r2SCAN meta-GGA run on TiAs in #194 finished: net magnetic moment μ = 0.00 μB per atom
r2SCAN meta-GGA run on Ru3Ni3Ta2 in #47 (remark: the magnetic order is undecided) finished: net magnetic moment μ = 0.06 μB per atom
r2SCAN+rVV10 run on GaAg2TlSe4 in #82 finished: net magnetic moment μ = 0.00 μB per atom
r2SCAN meta-GGA run on InRuSc2 in #123 finished: net magnetic moment μ = 0.00 μB per atom
r2SCAN+rVV10 run on Ag2ReCl6 in R-3 finished: net magnetic moment μ = 0.00 μB per atom
HSE06 hybrid DFT run on Tb2CTe in #194 (remark: 4f moments left out) finished: net magnetic moment μ = 0.00 μB per atom
r2SCAN meta-GGA run on CuLuO2 in #194 finished: net magnetic moment μ = 0.00 μB per atom
r2SCAN+U run on FePO4 in Imma finished: net magnetic moment μ = 0.00 μB per atom
r2SCAN meta-GGA run on GaNi3Mn in #15 finished: net magnetic moment μ = 0.00 μB per atom
r2SCAN meta-GGA run on Au2Pd5 in #12 (remark: the magnetic order is undecided) finished: net magnetic moment μ = 0.18 μB per atom
r2SCAN+rVV10 run on Li2CuSn2 in I41/amd finished: net magnetic moment μ = 0.00 μB per atom
r2SCAN meta-GGA run on Ga3Pd2La in #191 finished: net magnetic moment μ = 0.00 μB per atom
r2SCAN+rVV10 run on MgCd2Te3 in Cc finished: net magnetic moment μ = 0.00 μB per atom
rev-vdW-DF2 run on rocksaline MoMgN2 finished: net magnetic moment μ = 0.00 μB per atom
r2SCAN meta-GGA run on RhNi3Si4 in #31 finished: net magnetic moment μ = 0.00 μB per atom
r2SCAN meta-GGA run on Ti4LaBa2NaO12 in #139 finished: net magnetic moment μ = 0.00 μB per atom
r2SCAN meta-GGA run on AgAcSe2 in #14 finished: net magnetic moment μ = 0.00 μB per atom
r2SCAN meta-GGA run on Y4SiTe3 in #65 finished: net magnetic moment μ = 0.00 μB per atom
r2SCAN meta-GGA run on TlAu3Li6 in #11 finished: net magnetic moment μ = 0.00 μB per atom
r2SCAN+rVV10 run on MgAgAs-type PdErSb (remark: 4f moments left out) finished: net magnetic moment μ = 0.00 μB per atom
r2SCAN+rVV10 run on gamma-CuBr in #216 finished: net magnetic moment μ = 0.00 μB per atom
r2SCAN+rVV10 run on AuGeTe in P213 finished: net magnetic moment μ = 0.00 μB per atom
r2SCAN meta-GGA run on Ti4Rh7Si6 in Im-3m finished: net magnetic moment μ = 0.00 μB per atom
HSE06+D3 run on ordered Ga0.5Al0.5Sb in #160 finished: net magnetic moment μ = 0.00 μB per atom